Calculated properties

* PPd₈Si₂ (C2/m), (110) slab, thickness t = 3.9 Å: HSEsol (remark: doubtful: it includes the strain energy of another functional's geometry) surface energy 1.67 J/m²